At the LAK on r2SCAN geometries level, an O atom (neighbours Zn at 2.02 Å (which has 4 O), In at 2.11 Å (5 O), In at 2.12 Å (5 O), In at 2.27 Å (5 O); 2.54 Å from the defect) at an O vacancy (charge +2; the missing O was bonded to 3 In; nearest metals In at 2.1 Å, In at 2.2 Å, In at 2.2 Å, Zn at 3.0 Å and In at 3.2 Å) in glassy InGaZnO4 (remark: such values missed their lab check; a learned potential made the glass) shows a ¹⁷O C_Q of 2.55 MHz and a η (EFG) of 0.63.